Computed values

[r²SCAN + harmonic transition-state theory] threefold-coordinated Si atom bonded to two Si and one O, close to the HfSiO₄/Si(001) interface, 0.7 Å into the Si from interface 1, the upper (001) face of Si against HfSiO4, total charge 0, reaction: Si• + H2O → Si-OH + H (remark: one path at one site in one model; the released atom ends up bonded, not free; more than one step, with one saddle converged; only H's modes are counted; no tunnelling; not checked against measurements): KIE (kH/kD) of the reverse reaction at 125 °C = 2.3, KIE (kH/kD) of the reverse reaction at 400 °C = 1.8
[HISS] oxygen vacancy near the Al₂SiO₅/GaN(0001) interface, 0.8 Å from interface 1 into the amorphous Al₂SiO₅ layer, Ga-polar GaN(0001) in contact with a-Al₂SiO₅, site with 2 Al, 1 Ga nearest neighbours (remark: one site in one model; a lower structure may be missing; the same calculation in HSE06 missed its lab check): thermodynamic charge-state transition energy (+2/+1) from the valence band top of GaN = 2.94 eV
[optB88-vdW//rev-vdW-DF2] MoO₂Cl₂* → MoO₂Cl* + Cl* on Si-terminated tetragonal MoSi₂(112) with 8.1 Cl/nm² preadsorbed, surface cell area 1.24 nm² (remark: the same calculation in rev-vdW-DF2 missed its lab check on clean surfaces' barriers; the layer has a lower arrangement that the search missed; the surface itself rearranges; the layer rearranges into a higher form than its reference, and a lower one may exist; may include a further rebuilding of the surface; any barrier to entering the layer is left out; no saddle was found on the path): barrier along the proposed path, relative to the gas-phase reactant = -0.71 eV
[r²SCAN-D4/SMD//B3LYP-D4] Sc–N bond cleavage in Sc(OH)F(H₂O)-NHSc(OH)₂(H₂O) (a cluster model of ScN) by F⁻ in aqueous solution, 3 additional explicit water molecules, 1 M etchant, pathway in which the metal first binds the incoming group (remark: this method missed its lab check; the change with temperature is unreliable; the metal has fewer neighbors than in many solids, so may react far more easily than its film; the metal may hold too few waters; ωB97M-V's barriers on metals are below measured ones; forms with a further bridge, which can be much lower, were left out): log10 of the Eyring rate constant per bond (s⁻¹) at 80 °C and 1 M etchant = 6.2
[hybrid DFT (HSE06)] diamond cubic Si, silicon self-interstitial neighboring a substitutional aluminum impurity (Siᵢ–Al(Si)), total magnetic moment 1 μB for q = +2 and 0 μB for q = +1 (remark: it has rearranged away from the named sites; such barriers missed their lab check, and real ones can be far lower): classical hole capture barrier at charge +1 from the configuration coordinate diagram = 0.69 eV, non-radiative hole-capture barrier by Marcus theory, starting from charge state +1 = 0.82 eV
[rev-vdW-DF2] CH3 adsorbed on Al/Co-terminated CoAl(110) precovered with 3.3 PF3 per nm², 0.91 nm² cell (remark: this method missed its lab check on clean surfaces): ΔE_ads (negative for stable adsorption) = -2.37 eV, change in adsorption energy relative to the clean surface (positive = weaker binding) = -0.07 eV
[hybrid DFT (HSE06)] β-Ga2O3 (space group C2/m), Be on Ga's site next to a vacancy of O, in its lowest form at each charge (remark: not checked against measurements): lowest principal elastic dipole moment at charge +1 and EF = Ev (positive sign: defect expands the lattice) = -9.3 eV, second-largest principal value of the elastic dipole tensor Pij at q = +1 with the Fermi level at the valence band edge (positive sign for expansion) = -6.6 eV, P_max(q = +1, EF = E_VBM), largest eigenvalue of the elastic dipole tensor (positive = expansion) = 1.6 eV
[DFT (PBEsol)] Cu (space group Fm3̄m), atomic iodine adsorbed on the (111) surface, unreconstructed vicinal (332), close-packed B-type steps (triangular microfacet), terrace width 11.7 Å, one I per 7.6 Å of step length, I in an fcc site at the step, bound to 2 step-edge and 1 terrace Cu (remark: not checked against measurements): ΔE vs. lowest-energy terrace site = -0.22 eV